DFT results

At the r2SCAN meta-GGA level, CaAg₆F₁₂ [P-1] shows a field gradient Vzz (Ca) of 2.01 ×10²¹ V/m², a field gradient's asymmetry (Ca) of 0.11, a quadrupole coupling size (Ca) of 1.99 MHz and a highest NQR line (Ca) of 0.425 MHz.
According to r2SCAN meta-GGA, Ta₂RhAu [I4/mmm] has a field gradient Vzz (Au) of -14.0 ×10²¹ V/m², a field gradient's asymmetry (Au) of 0.00, a quadrupole coupling size (Au) of 185 MHz and a highest NQR line (Au) of 92.4 MHz.
According to r2SCAN meta-GGA, CaLaNi₆Pt₂B₂ [P6/mmm] has a field gradient Vzz (Pt) of -9.95 ×10²¹ V/m² and a field gradient's asymmetry (Pt) of 0.00.
At the r2SCAN meta-GGA level, Sc₂NiAu [P4/mmm] shows a field gradient Vzz (Au) of -7.94 ×10²¹ V/m², a field gradient's asymmetry (Au) of 0.00, a quadrupole coupling size (Au) of 105 MHz and a highest NQR line (Au) of 52.5 MHz.
According to r2SCAN meta-GGA, AuAlSn [P4/nmm] has a field gradient Vzz (Au) of -9.71 ×10²¹ V/m², a field gradient's asymmetry (Au) of 0.00, a quadrupole coupling size (Au) of 128 MHz and a highest NQR line (Au) of 64.2 MHz.
At the r2SCAN meta-GGA level, Au₂ZnGa [C2/c] shows a field gradient Vzz (Au) of -16.4 ×10²¹ V/m², a field gradient's asymmetry (Au) of 0.30, a quadrupole coupling size (Au) of 217 MHz and a highest NQR line (Au) of 110 MHz.
According to r2SCAN+U, CuHg₂NiF₈ [P-1] has a field gradient Vzz (Hg) of 6.64 ×10²¹ V/m² and a field gradient's asymmetry (Hg) of 0.36.
According to r2SCAN meta-GGA, Ba₃Sr₂Au₂ [C2/m] has a field gradient Vzz (Au) of 5.67 ×10²¹ V/m² and a field gradient's asymmetry (Au) of 0.66.
At the r2SCAN meta-GGA level, Ba₃OsN₃ [P6₃/m] shows a field gradient Vzz (Os) of 31.1 ×10²¹ V/m² and a field gradient's asymmetry (Os) of 0.00.
According to r2SCAN meta-GGA, Rb₃MgHg₂F₉ [P-3m1] has a field gradient Vzz (Hg) of -0.69 ×10²¹ V/m² and a field gradient's asymmetry (Hg) of 0.00.
According to r2SCAN meta-GGA, Ba2Pd6PtSb [C2/m] has a field gradient Vzz (Pt) of -25.9 ×10²¹ V/m² and a field gradient's asymmetry (Pt) of 0.13.
According to r2SCAN meta-GGA, La₅Ru₂Pt₂ [Cmce] has a field gradient Vzz (Pt) of -7.33 ×10²¹ V/m² and a field gradient's asymmetry (Pt) of 0.16.
According to r2SCAN meta-GGA, PtAu [R-3m] has a field gradient Vzz (Pt) of -6.58 ×10²¹ V/m², a field gradient's asymmetry (Pt) of 0.00, a field gradient Vzz (Au) of 0.61 ×10²¹ V/m², a field gradient's asymmetry (Au) of 0.00, a quadrupole coupling size (Au) of 8.00 MHz and a highest NQR line (Au) of 4.00 MHz.
According to r2SCAN meta-GGA, Nb₃RhIr₂ [P4/mmm] has a field gradient Vzz (Ir) of 5.44 ×10²¹ V/m², a field gradient's asymmetry (Ir) of 0.00, a quadrupole coupling size (Ir) of 107 MHz and a highest NQR line (Ir) of 53.7 MHz.
According to r2SCAN meta-GGA, Ca2Pd2Au [C2/c] has a field gradient Vzz (Au) of -20.0 ×10²¹ V/m², a field gradient's asymmetry (Au) of 0.08, a quadrupole coupling size (Au) of 265 MHz and a highest NQR line (Au) of 133 MHz.
According to r2SCAN meta-GGA, Y4AuS2 [Cmcm] has a field gradient Vzz (Au) of -22.6 ×10²¹ V/m², a field gradient's asymmetry (Au) of 0.79, a quadrupole coupling size (Au) of 298 MHz and a highest NQR line (Au) of 164 MHz.
At the r2SCAN+U level, CoRh₂IrO₈ [P2/m] shows a field gradient Vzz (Co) of -1.92 ×10²¹ V/m², a field gradient's asymmetry (Co) of 0.25, a quadrupole coupling size (Co) of 19.5 MHz and a highest NQR line (Co) of 4.16 MHz.
According to r2SCAN meta-GGA, LaAuSn₂ [P2₁/m] has a field gradient Vzz (Au) of -17.2 ×10²¹ V/m² and a field gradient's asymmetry (Au) of 0.35.
According to r2SCAN meta-GGA, Pt₆Zn₂B [Fm-3m] has a field gradient Vzz (Pt) of -7.59 ×10²¹ V/m² and a field gradient's asymmetry (Pt) of 0.00.
At the r2SCAN+U level, HgV4O10 [C2/m] shows a field gradient Vzz (Hg) of -51.1 ×10²¹ V/m², a field gradient's asymmetry (Hg) of 0.16, a quadrupole coupling size (Hg) of 478 MHz and a highest NQR line (Hg) of 240 MHz.
According to r2SCAN meta-GGA, LaCoIrSn₂ [P4/nmm] has a field gradient Vzz (La) of 0.76 ×10²¹ V/m², a field gradient's asymmetry (La) of 0.04, a quadrupole coupling size (La) of 3.79 MHz, a highest NQR line (La) of 0.813 MHz, a field gradient Vzz (Co) of -1.40 ×10²¹ V/m² and a field gradient's asymmetry (Co) of 0.70.
According to r2SCAN meta-GGA, LaScPt [P4/nmm] has a field gradient Vzz (La) of 4.13 ×10²¹ V/m², a quadrupole coupling size (La) of 20.6 MHz and a highest NQR line (La) of 4.41 MHz.
At the r2SCAN meta-GGA level, Y₄C₂Bi [Cmcm] shows a field gradient Vzz (C) of -0.45 ×10²¹ V/m², a field gradient's asymmetry (C) of 0.70, a field gradient Vzz (Bi) of -14.1 ×10²¹ V/m², a field gradient's asymmetry (Bi) of 0.27, a quadrupole coupling size (Bi) of 144 MHz and a highest NQR line (Bi) of 23.9 MHz.
At the r2SCAN meta-GGA level, Na2CuIrF7 [Imma] shows a field gradient Vzz (Ir) of -6.97 ×10²¹ V/m² and a field gradient's asymmetry (Ir) of 0.52.